{"compound": "θ-alumina", "system": "Fe hopping between interstitial positions, path: the lowest for long-range travel along one line, charge +3", "method": "GGA-PBEsol", "remark": "a rival form or path lies close; not checked against measurements", "activation volume for migration (positive when the barrier increases with pressure) [Å³]": -1.1}
{"compound": "theta-TaN", "space_group": "P-6m2", "system": "Re migration by the vacancy mechanism, path: the lowest for long-range travel within one plane, on Ta's site, paired with a vacancy of Ta", "method": "r2SCAN meta-GGA", "remark": "a rival form or path lies close; not checked against measurements", "activation volume for migration (positive when the barrier increases with pressure) [Å³]": 5.9, "rate of change of the diffusion barrier with equibiaxial tensile strain in the (001) plane [meV/%]": -246, "smallest signed change in migration barrier per unit tensile strain over all orientations, uniaxial stress along [100] [meV/%]": -153, "maximum strain derivative of the migration barrier over orientations, uniaxial stress along [100] (tensile strain positive) [meV/%]": -11}
{"compound": "HfSiO4 (hafnium silicate)", "space_group": "I41/amd, No. 141", "system": "diffusion of the C_O-V_O complex, path: the lowest for long-range travel along one line, charge -2", "method": "DD-r2SCAN", "remark": "a rival form or path lies close; not checked against measurements", "activation volume for migration (positive when the barrier increases with pressure) [Å³]": 7.5, "rate of change of the diffusion barrier with equibiaxial tensile strain in the (001) plane [meV/%]": -66, "smallest signed change in migration barrier per unit tensile strain over all orientations, uniaxial stress along [100] [meV/%]": -51, "maximum strain derivative of the migration barrier over orientations, uniaxial stress along [100] (tensile strain positive) [meV/%]": -12}
{"compound": "monoclinic zirconia", "system": "Fe hopping between interstitial positions, path: the lowest for long-range travel along one line, charge +3", "method": "r2SCAN meta-GGA", "remark": "a change of spin could lower the barrier; a rival form or path lies close; not checked against measurements", "activation volume for migration (positive when the barrier increases with pressure) [Å³]": 8.0}